Simulation summary

Q: What does ωB97X-D3(BJ) give for gaseous SiF(NH2)⁺ (doublet, cation of: amidofluorosilicon)?
A: The ZPE is 0.790 eV, the harmonic frequency of the softest vibrational mode is 268 cm^-1 and the maximum harmonic vibrational wavenumber is 3626 cm^-1.